Computed values

PBE predicts that Co2 Mo3 Si3 in No. 63 has a mean atomic volume of 13.1 A^3/atom.

PET-OMAD-S (machine-learned potential) predicts that Na3As-type trirubidium antimonide has a ΔH_f of -0.37 eV atom⁻¹.

r2SCAN+rVV10 gives the (11-20) surface of BiGaO3 in R3c (8.3 Å film) an E_vac − E_CBM of 4.04 eV.

HSE03 gives the (110) surface of TiS2 in I-42d (7.6 Å film) an E_vac − E_CBM of 5.33 eV.

LAK gives C1 W1 Zr1 in No. 156 a mean density of states in a window of roughly ±0.4 eV centred on E_F of 0.365 states/eV per atom.

PET-OMat-S+D3(BJ) (machine-learned potential) gives an As atom occupying a Se lattice site (As_{Se}) (site 3 of 4) in Hf2 S2 Se4 Zr1 in No. 156 (1 in 16) a substitution energy of 2.11 eV.

SevenNet-l3i5 (machine-learned potential) predicts that a neutral Te vacancy (V_{Te}) in Nb1 S3 Te1 W1 in No. 156 (under +0.8% of biaxial strain in the (0001) plane (on the ordered crystal's own axes), 24-atom cell, from the pure elements) (remark: doubtful: it includes the strain energy of another functional's geometry) has an E_f of 1.25 eV.

PBE predicts that wurtzite aluminum monophosphide(11-20) surface (3.9 Å film) has an ionization potential (IP) of 5.98 eV.

LDA predicts that a Sb atom occupying a Sn lattice site (Sb_{Sn}) in Ge7 Sn1 in No. 25 (1 in 4) (remark: doubtful) has a substitution energy of 0.39 eV.

PBEsol predicts that rutile-type ruthenium oxide(100) surface (4.5 Å film) has a mean density of states in a window of roughly ±0.2 eV centred on E_F of 0.931 states/eV per atom.

PBEsol predicts that N substituting for O in K2TaSbO6 in Fm-3m (1 in 24) has a lattice constant a of 7.968 Å, an average distance from the dopant site to its 2 nearest neighbors of 1.997 Å and a ΔV_atom/V_atom of 0.622 %.

r2SCAN+rVV10 gives a sheet of S4 Sn1 Zr1 a calculated band gap of 0.64 eV.

In the lab, SiO2 (P3221) shows a formation enthalpy of -910.94 kJ/mol, or -3.1471 eV/atom (alpha quartz). r2SCAN gives α-quartz silicon(IV) oxide in No. 154 (remark: doubtful: it includes the strain energy of another functional's geometry) a ΔH_f of -2.94 eV atom⁻¹.

PBE predicts that Al1 N5 Sc4(110) surface in No. 139 (6.7 Å film) has an E_vac − E_CBM of 3.04 eV.

rSCAN gives Ge2 La1 Pd2 in No. 139 a mean density of states in a window of roughly ±0.4 eV centred on E_F of 0.533 states/eV per atom.

r2SCAN predicts that Al2 F9 Ga1 in No. 164 (remark: doubtful: it includes the strain energy of another functional's geometry) has an enthalpy of mixing ΔH_mix from the Pm-3m end members AlF3 and GaF3 of 4.581 meV/atom.